First-principles data

Crystal, Space group, System, Method, Highest principal lattice thermal conductivity (LTC) at 300 K from an r2SCAN phonon BTE calculation [W m⁻¹ K⁻¹], Mean κ_lat at 300 K with no phonon–isotope scattering (r2SCAN phonon BTE) [W m⁻¹ K⁻¹], Four-phonon scattering fraction for heat-carrying modes at 300 K from the Boltzmann transport equation with r2SCAN [%], "Phonon mean free path at which the normalized cumulative κ_L reaches 0.5 (BTE with r2SCAN, T = 300 K) [nm]", r2SCAN phonon thermal conductivity in the a direction at 300 K from Boltzmann transport theory [W m⁻¹ K⁻¹], "Component of the lattice thermal conductivity tensor along b at 300 K (DFT-r2SCAN, BTE) [W m⁻¹ K⁻¹]"
hexagonal Li2O2, P63/mmc, "temperature: 300, grain: 20", r2SCAN, 7.34, 6.86, 18.2, 6.2, 7.34, 7.34